Calculated properties

compound  case  functional  remark  result
amorphous-phase InGaZnO$_{4}$  O atom (bonded to 2 Ga and 1 Zn at 1.84 to 1.93 Å), defect-free, quenched sample 2  r2SCAN with semicore states  such values missed their lab check; a learned potential made the glass  quadrupole coupling C_Q of ¹⁷O 4.16 MHz
amorphous In-Ga-Zn oxide (In:Ga:Zn = 2:1:3)  O atom (bonded to 3 In and 1 Zn; 2.89 Å from the defect) at interstitial H (charge -1; as a hydroxyl; nearest metals Zn at 2.5 Å, Zn at 2.5 Å, Zn at 2.6 Å, In at 2.7 Å and In at 2.7 Å)  r2SCAN  such values missed their lab check; a learned potential made the glass; metals trap two of the electrons, and in HSE06 such forms are almost never as stable as charge +1; includes a lasting rearrangement of the glass  quadrupole coupling C_Q of ¹⁷O 3.50 MHz; field-gradient asymmetry η 0.21
amorphous mixed oxide of indium, gallium and zinc in the atomic proportions 1:2:1  O atom (bonded to 4 In; 2.54 Å from the defect) at interstitial H (charge +1; as a hydroxyl; nearest metals Ga at 2.4 Å, In at 2.6 Å, In at 2.7 Å, In at 2.9 Å and In at 3.0 Å)  r2SCAN  such values missed their lab check; a learned potential made the glass  quadrupole coupling C_Q of ¹⁷O 1.88 MHz; field-gradient asymmetry η 0.64
amorphous mixed oxide of indium, gallium and zinc in the atomic proportions 4:1:1  O atom (bonded to 4 In at 2.14 to 2.21 Å), defect-free, quenched sample 2  r2SCAN  such values missed their lab check; a learned potential made the glass  quadrupole coupling C_Q of ¹⁷O 0.93 MHz; field-gradient asymmetry η 0.43
amorphous oxide of In and Ga in the atomic ratio 1:5  O atom (bonded to 3 Ga; 2.86 Å from the defect) at an O vacancy holding one H (charge +1; as H on metal; the missing O was bonded to 3 Ga; nearest metals Ga at 1.8 Å, Ga at 1.8 Å, Ga at 2.2 Å, Ga at 3.5 Å and Ga at 3.9 Å)  LAK on r2SCAN geometries  such values missed their lab check; a learned potential made the glass  quadrupole coupling C_Q of ¹⁷O 4.63 MHz
amorphous In-Ga-Zn oxide (In:Ga:Zn = 1:1:2)  O atom (bonded to 2 In and 1 Zn; 3.17 Å from the defect) at an O vacancy holding one H (charge +1; as H on metal; the missing O was bonded to 1 In, 1 Ga and 2 Zn; nearest metals Zn at 1.9 Å, Zn at 1.9 Å, In at 2.3 Å, Ga at 2.9 Å and Ga at 3.6 Å)  HSE06 on r2SCAN geometries  such values missed their lab check; a learned potential made the glass  quadrupole coupling C_Q of ¹⁷O 6.90 MHz
amorphous mixed oxide of indium, gallium and zinc in the atomic proportions 10:1:1  O atom (bonded to 3 In and 1 Ga; 3.24 Å from the defect) at interstitial H (charge -1; as H on metal; nearest metals In at 1.8 Å, In at 2.1 Å, In at 2.9 Å, In at 2.9 Å and In at 3.2 Å)  HSE06 on r2SCAN geometries  such values missed their lab check; a learned potential made the glass; usually not the lowest form at this charge  quadrupole coupling C_Q of ¹⁷O 2.11 MHz
amorphous oxide of In and Ga in the atomic ratio 1:1  O atom (neighbours In at 2.08 Å (which has 5 O), In at 2.09 Å (5 O), In at 2.14 Å (6 O); 2.43 Å from the defect) at an O vacancy holding one H (charge +1; as H on metal; the missing O was bonded to 3 In and 1 Ga; nearest metals Ga at 1.9 Å, In at 2.2 Å, In at 2.5 Å, In at 2.8 Å and In at 3.2 Å)  LAK on r2SCAN geometries  such values missed their lab check; a learned potential made the glass  quadrupole coupling C_Q of ¹⁷O 4.52 MHz; field-gradient asymmetry η 0.55